2H-MoSe2 in P63/mmc, interstitial Zn
functional: r²SCAN+rVV10 with HSE06 band edges
remark: a lower state may be missing; such peaks were too low in GaN
luminescence peak if a centre of charge 0 captures a hole radiatively: 0.74 eV

orthorhombic GeAsSe in No. 52, carbon in an interstitial position
functional: r²SCAN+rVV10 with HSE06 band edges
remark: a lower state may be missing; such peaks were too low in GaN
emission peak energy for radiative electron capture in charge state +1: 1.14 eV

HfZrO4 in Cmmm, Er on Zr's site
functional: r²SCAN with HSE06 band edges + a polaron self-interaction correction
remark: such peaks were too low in GaN; this method missed its lab check on levels
emission peak energy for radiative electron capture in charge state 0: 3.57 eV

cubic Y2O3, indium atom occupying an yttrium lattice site, lattice site of multiplicity 8 and Wyckoff letter a, bonded to 6 O, bond lengths averaging 2.28 Å
functional: r²SCAN with HSE06 band edges
remark: such peaks were too low in GaN
luminescence peak if a centre of charge -2 captures a hole radiatively: 3.09 eV

monoclinic Al7InN8 in No. 8, carbon in an interstitial position, alloy with an ordered atomic arrangement
functional: r²SCAN with HSE06 band edges
remark: a lower state may be missing; such peaks were too low in GaN
emission peak energy for radiative electron capture in charge state +2: 1.17 eV

4H-SiC, cobalt atom occupying a carbon lattice site, lattice site of multiplicity 2 and Wyckoff letter a, bonded to 4 Si, bond lengths averaging 1.89 Å
functional: r²SCAN with HSE06 band edges
remark: a charge may not be stable; such peaks were too low in GaN; this method missed its lab check on levels
luminescence peak if a centre of charge 0 captures a hole radiatively: 1.75 eV

GaN, chromium in an interstitial position
functional: r²SCAN with HSE06 band edges
remark: a lower state may be missing; an unsure finite-size correction; such peaks were too low in GaN
luminescence peak if a centre of charge +2 captures a hole radiatively: 0.94 eV

monoclinic Al7ScN8 in No. 8, silicon atom occupying a nitrogen lattice site, ordered alloy, Wyckoff position 2a, coordinated by 4 Al at an average distance of 1.94 Å
functional: r²SCAN with HSE06 band edges
remark: such peaks were too low in GaN; this method missed its lab check on levels
luminescence peak if a centre of charge -1 captures a hole radiatively: 2.20 eV

rutile MgF2 in P42/mnm, Hf on Mg's site
functional: r²SCAN with HSE06 band edges
remark: an unsure finite-size correction; such peaks were too low in GaN
luminescence peak if a centre of charge +1 captures a hole radiatively: 4.22 eV

alpha-AlF3 in R-3c, interstitial N
functional: r²SCAN with HSE06 band edges
remark: a lower state may be missing; such peaks were too low in GaN
luminescence peak if a centre of charge -1 captures a hole radiatively: 5.38 eV

ferroelectric orthorhombic ZrO2, arsenic atom occupying an oxygen lattice site, Wyckoff 4a site, coordinated by 3 Zr and 1 O, mean neighbour distance 2.23 Å
functional: r²SCAN with HSE06 band edges
remark: a charge may not be stable; such peaks were too low in GaN; this method missed its lab check on levels
luminescence peak if a centre of charge -1 captures a hole radiatively: 2.42 eV

B-Nb2O5, lithium in an interstitial position
functional: r²SCAN with HSE06 band edges
remark: a lower state may be missing; such peaks were too low in GaN
luminescence peak if a centre of charge 0 captures a hole radiatively: 3.20 eV

3R-MoS2, tantalum in an interstitial position
functional: r²SCAN+rVV10 with HSE06 band edges
remark: a lower state may be missing; a charge may not be stable; such peaks were too low in GaN
emission peak energy for radiative electron capture in charge state +2: 0.73 eV

monoclinic HfO2 in P21/c, Na on Hf's site
functional: r²SCAN with HSE06 band edges + a polaron self-interaction correction
remark: a charge may not be stable; such peaks were too low in GaN
emission peak energy for radiative electron capture in charge state -2: 2.64 eV

tetragonal perovskite TiBaO3, cobalt atom occupying a titanium lattice site
functional: r²SCAN with HSE06 band edges
remark: the perfect host is probably unstable at 0 K; such peaks were too low in GaN; this method missed its lab check on levels
emission peak energy for radiative electron capture in charge state -1: 0.76 eV

rhombohedral GaInZnO4 in No. 160, bismuth atom occupying a zinc lattice site
functional: r²SCAN with HSE06 band edges
remark: such peaks were too low in GaN
emission peak energy for radiative electron capture in charge state +2: 1.23 eV

h-BN in P63/mmc, vanadium (V, which isn't a vacancy) on B's site
functional: r²SCAN+rVV10 with HSE06 band edges
remark: such peaks were too low in GaN; this method missed its lab check on levels
emission peak energy for radiative electron capture in charge state +1: 2.86 eV

trigonal Te, arsenic in an interstitial position
functional: r²SCAN+rVV10 with HSE06 band edges
remark: an unsure finite-size correction; a lower state may be missing; such peaks were too low in GaN; this method missed its lab check on levels
emission peak energy for radiative electron capture in charge state +3: 0.23 eV

zinc-blende CdS, ruthenium in an interstitial position
functional: r²SCAN with HSE06 band edges
remark: a lower state may be missing; such peaks were too low in GaN
emission peak energy for radiative electron capture in charge state +2: 0.75 eV

zinc-blende AlP in F-43m, Sb on Al's site
functional: r²SCAN with HSE06 band edges
remark: such peaks were too low in GaN
luminescence peak if a centre of charge +1 captures a hole radiatively: 0.90 eV

AlN, lead atom occupying an aluminum lattice site
functional: r²SCAN with HSE06 band edges
remark: such peaks were too low in GaN; this method missed its lab check on levels
luminescence peak if a centre of charge 0 captures a hole radiatively: 2.53 eV

ZnTe, silicon in an interstitial position
functional: r²SCAN+rVV10 with HSE06 band edges
remark: a lower state may be missing; such peaks were too low in GaN
luminescence peak if a centre of charge +1 captures a hole radiatively: 0.86 eV

1T-HfS2, phosphorus in an interstitial position
functional: r²SCAN+rVV10 with HSE06 band edges
remark: a lower state may be missing; such peaks were too low in GaN
luminescence peak if a centre of charge -1 captures a hole radiatively: 0.59 eV

sinoite (Si2ON2), bismuth atom occupying a silicon lattice site
functional: r²SCAN with HSE06 band edges + a polaron self-interaction correction
remark: a charge may not be stable; such peaks were too low in GaN; this method missed its lab check on levels
emission peak energy for radiative electron capture in charge state 0: 2.75 eV

ferroelectric NbLiO3 in No. 161, tantalum atom occupying a lithium lattice site
functional: r²SCAN with HSE06 band edges + a polaron self-interaction correction
remark: a charge may not be stable; such peaks were too low in GaN
luminescence peak if a centre of charge +3 captures a hole radiatively: 3.27 eV

cubic TiSrO3, ruthenium atom occupying a strontium lattice site
functional: r²SCAN with HSE06 band edges
remark: such peaks were too low in GaN
luminescence peak if a centre of charge +1 captures a hole radiatively: 1.05 eV

ZnSe, cobalt atom occupying a zinc lattice site
functional: r²SCAN with HSE06 band edges
remark: such peaks were too low in GaN; this method missed its lab check on levels
luminescence peak if a centre of charge -1 captures a hole radiatively: 2.01 eV

ceria (CeO2) in Fm-3m, interstitial Ru
functional: r²SCAN with HSE06 band edges
remark: a lower state may be missing; an unsure finite-size correction; a charge may not be stable; such peaks were too low in GaN
luminescence peak if a centre of charge +3 captures a hole radiatively: 0.88 eV

cubic In4AsP3 in No. 215, tungsten in an interstitial position, alloy with an ordered atomic arrangement
functional: r²SCAN+rVV10 with HSE06 band edges
remark: a lower state may be missing; such peaks were too low in GaN
luminescence peak if a centre of charge +1 captures a hole radiatively: 0.51 eV

zinc-blende BP, magnesium atom occupying a boron lattice site
functional: r²SCAN with HSE06 band edges
remark: such peaks were too low in GaN; this method missed its lab check on levels
emission peak energy for radiative electron capture in charge state 0: 1.07 eV

AlSb, arsenic atom occupying an aluminum lattice site
functional: r²SCAN+rVV10 with HSE06 band edges
remark: such peaks were too low in GaN
emission peak energy for radiative electron capture in charge state +1: 0.94 eV

rutile (TiO2), potassium in an interstitial position
functional: r²SCAN with HSE06 band edges + a polaron self-interaction correction
remark: a lower state may be missing; such peaks were too low in GaN
luminescence peak if a centre of charge 0 captures a hole radiatively: 2.49 eV